Simulation summary

crystal, symmetry, method, result
monoclinic Zn3SbBr3, Pm, r2SCAN+rVV10, CBM effective mass 0.27 m_e
trigonal NaBaNpBr6, P-31c, r2SCAN+U, net magnetic moment μ 0.44 μB per atom
triclinic VS4I, P-1, r2SCAN+rVV10, V spin moment magnitude (with SOC) 0.61 Bohr magnetons
tetragonal Cs2TiI5, I4mm, r2SCAN+U+rVV10, number of 5p electrons per cesium atom in filled states 6.0; centre of gravity of the occupied Cs 5p states with respect to the top of the valence band -7.87 eV; number of 3d electrons per titanium atom in filled states 2.6; centre of gravity of the occupied Ti 3d states with respect to the top of the valence band -1.55 eV; number of 5p electrons per iodine atom in filled states 5.5; centre of gravity of the occupied I 5p states with respect to the top of the valence band -1.79 eV
TcICl3, Cc, r2SCAN+rVV10 shifted to the HSE06 gap, computed blueshift of the absorption onset from the bandgap 0.00 eV; direct-transition absorption onset at α = 10 × 10⁴ cm⁻¹ 2.02 eV; optical absorption coefficient for vertical transitions at a wavelength of 589 nm 18 per μm; theoretical maximum power conversion efficiency of a 0.5 μm thick solar cell from direct absorption 24.1 %
Ti10Ge6C, P-31m, DFT (r2SCAN), nearest-neighbour Ti–C distance 2.18 Å; nearest-neighbour Ti–Ge distance 2.61 Å; closest Ti–Ti contact distance 2.61 Å
K2HgUCl6, R3, r2SCAN+U, volume 37.6 A^3/atom
Y6FeSi2S14, P3, hybrid DFT (HSE06), computed band gap 2.80 eV
KLiSrI4, P21/m, r2SCAN+rVV10, nearest-neighbour Li–I distance 2.66 Å; nearest-neighbour Sr–I distance 3.27 Å; nearest-neighbour K–I distance 3.41 Å
tetragonal Sc2RhSi2, P4/mbm, DFT (r2SCAN), interband part of Im ε(ω) at a photon energy of 0.5 eV 31; interband part of Im ε(ω) at a photon energy of 0.75 eV 23; interband part of Im ε(ω) at a photon energy of 1 eV 19; interband part of Im ε(ω) at a photon energy of 1.25 eV 16; interband part of Im ε(ω) at a photon energy of 1.5 eV 16; interband part of Im ε(ω) at a photon energy of 2 eV 15
orthorhombic Hf2Cu5Zn5, Pmmm, DFT (r2SCAN), "absorption cross section per particle volume (C_abs/V) for a small sphere immersed in water, 400 to 700 nm 21 μm²/μm³; absorption cross section per particle volume (C_abs/V) for a small sphere immersed in water, 700 to 1350 nm 4.6 μm²/μm³"
rutile NbO2, -, DFT (r2SCAN), unscreened Drude plasma frequency ħω_p 4.59 eV; minimum unscreened ħω_p over polarizations 3.07 eV; lowest plasmon frequency 2.96 eV; spectral width of the transmission window above the plasmon 0.72 eV; Q_LSP (−ε′/ε″) at 633 nm 0.28; opaque-surface solar absorptance α_sol 56 %